## In$_{3}$GaN$_{2}$As$_{2}$ (Cm), biaxial ε$_{∥}$ = +0.5%, (010) plane
PET-MAD-S 1.6+D3(BJ) (machine-learned potential) results
E(ε) − E(0): 0.570 meV/atom
average in-plane normal stress (+ tensile, − compressive): 0.890 GPa

## Cd$_{3}$Zn$_{3}$S$_{2}$Se$_{4}$ (P3m1), under uniaxial strain of +0.8% in the [1$\bar{1}$00] direction
Stillinger-Weber (force field) results
E(ε) − E(0): 0.436 meV/atom
σ (uniaxial, tension positive): 0.738 GPa

## Cu$_{2}$CdGeS$_{2}$Se$_{2}$ (Fmm2), -3.6% biaxial strain parallel to (001), zero out-of-plane strain
PBEsol results
remark: doubtful: two programs disagree under PBEsol
E(ε) − E(0): 29.90 meV/atom

## AuCuF6 (R-3), +4.5% shear strain between [0001] and [11-20]
PET-MAD-S 1.6 (machine-learned potential) results
E(ε) − E(0): 2.613 meV/atom
shear stress: 1.367 GPa

## Sn$_{2}$SeS$_{3}$ (R$\bar{3}$m), biaxial ε$_{∥}$ = -2.4%, (0001) plane
SCAN+rVV10 results
E(ε) − E(0): 9.057 meV/atom
average in-plane normal stress (+ tensile, − compressive): -2.477 GPa

## AuBiS2 (R-3m), +1.5% biaxial strain in the (0001) plane, other dimensions held
PET-OMat-S (machine-learned potential) results
E(ε) − E(0): 3.264 meV/atom
average in-plane normal stress (+ tensile, − compressive): 1.146 GPa

## Zr$_{3}$Ti$_{3}$Te$_{4}$ (Amm2), under uniaxial strain of -1% in the [100] direction
r²SCAN+D3(BJ) results
E(ε) − E(0): 1.426 meV/atom
σ (uniaxial, tension positive): -1.877 GPa

## rutile SnO$_{2}$, sheared by +3% between the [100] and [001] axes
r²SCAN results
E(ε) − E(0): 3.405 meV/atom
shear stress: 2.993 GPa

## rutile GeO2 (P42/mnm), +2% uniaxial strain along [110], other dimensions held
r²SCAN results
E(ε) − E(0): 5.637 meV/atom
σ (uniaxial, tension positive): 9.390 GPa

## In$_{2}$Ga$_{4}$NP$_{4}$As (P1), biaxial ε$_{∥}$ = -1%, (100) plane
PBEsol results
E(ε) − E(0): 1.906 meV/atom
average in-plane normal stress (+ tensile, − compressive): -1.516 GPa

## WNi$_{6}$Zn (P4/mmm), +2% biaxial strain parallel to (001), zero out-of-plane strain
PET-OMat-S (machine-learned potential) results
E(ε) − E(0): 11.98 meV/atom
average in-plane normal stress (+ tensile, − compressive): 7.877 GPa

## NaAg$_{3}$HfS$_{4}$ (P$\bar{4}$3m), sheared by +3.38% between the [001] and [110] axes
MACE-MPA-0+D3(BJ) (machine-learned potential) results
E(ε) − E(0): 0.842 meV/atom
shear stress: 0.325 GPa

## double perovskite Ca$_{3}$WO$_{6}$, sheared by +1.5% between the [100] and [010] axes
PET-MAD-S 1.6 (machine-learned potential) results
E(ε) − E(0): 0.645 meV/atom
shear stress: 1.084 GPa

## Li2TeIBr5 (Cm), +1% uniaxial strain along [100]
r²SCAN+D3(BJ) results
E(ε) − E(0): 0.314 meV/atom
σ (uniaxial, tension positive): 0.343 GPa

## Ga4Te3Se (Pm), +3% shear strain between [100] and [010]
PET-OMat-S+D3(BJ) (machine-learned potential) results
E(ε) − E(0): 2.026 meV/atom
shear stress: 0.782 GPa

## Al5As2P3 (R3m), -1.5% biaxial strain in the (0001) plane
PET-MAD-S 1.6+D3(BJ) (machine-learned potential) results
E(ε) − E(0): 5.311 meV/atom
average in-plane normal stress (+ tensile, − compressive): -2.757 GPa